Crystal, Space group, Theory, Result
K2GeSeS2, "P-1, no. 2", r2SCAN+rVV10, ⟨q_Bader⟩(K) 0.83 e; ⟨q_Bader⟩(Ge) 1.31 e; ⟨q_Bader⟩(Se) -0.96 e; ⟨q_Bader⟩(S) -1.00 e
SnAg3Y3S8, "R-3m, no. 166", r2SCAN meta-GGA, ⟨q_Bader⟩(Ag) 0.52 e; ⟨q_Bader⟩(Y) 2.04 e; ⟨q_Bader⟩(Sn) 1.70 e; ⟨q_Bader⟩(S) -1.17 e
GeTe, Pmmn, r2SCAN+rVV10, ⟨q_Bader⟩(Ge) 0.42 e; ⟨q_Bader⟩(Te) -0.42 e
SnYb, "P4/mmm, no. 123", r2SCAN meta-GGA, ⟨q_Bader⟩(Yb) 1.24 e; ⟨q_Bader⟩(Sn) -1.24 e
Ga3Fe5Si2, "Cmcm, no. 63", r2SCAN meta-GGA, ⟨q_Bader⟩(Fe) 0.01 e; ⟨q_Bader⟩(Ga) 0.08 e; ⟨q_Bader⟩(Si) -0.14 e
AuAgPd, "C2, no. 5", r2SCAN meta-GGA, ⟨q_Bader⟩(Pd) -0.03 e; ⟨q_Bader⟩(Ag) 0.22 e; ⟨q_Bader⟩(Au) -0.19 e
AuPdCa4, "C2/c, no. 15", r2SCAN meta-GGA, ⟨q_Bader⟩(Ca) 1.21 e; ⟨q_Bader⟩(Pd) -2.16 e; ⟨q_Bader⟩(Au) -2.69 e
Ba4SrZn5, P4/mmm, r2SCAN meta-GGA, ⟨q_Bader⟩(Ba) 1.04 e; ⟨q_Bader⟩(Sr) 1.24 e; ⟨q_Bader⟩(Zn) -1.08 e
Hf2Rh6B, Fm-3m, r2SCAN meta-GGA, ⟨q_Bader⟩(Hf) 1.84 e; ⟨q_Bader⟩(Rh) -0.64 e; ⟨q_Bader⟩(B) 0.19 e
SrAg2MnV2O8, C2/c, r2SCAN+U, ⟨q_Bader⟩(Ag) 0.69 e; ⟨q_Bader⟩(Sr) 1.68 e; ⟨q_Bader⟩(Mn) 1.63 e; ⟨q_Bader⟩(V) 2.25 e; ⟨q_Bader⟩(O) -1.15 e
MgSc2YC, "P4/mmm, no. 123", r2SCAN meta-GGA, ⟨q_Bader⟩(Y) 1.35 e; ⟨q_Bader⟩(Sc) 1.35 e; ⟨q_Bader⟩(Mg) -1.56 e; ⟨q_Bader⟩(C) -2.49 e
Ti3ICl7, Cm, r2SCAN+U+rVV10, ⟨q_Bader⟩(Ti) 1.77 e; ⟨q_Bader⟩(I) -0.51 e; ⟨q_Bader⟩(Cl) -0.68 e